When Al5P2As3 [No. 160] is calculated with PBE+D3, the C13 is 38.40 GPa, the C33 is 151.3 GPa and the C44 is 37.92 GPa.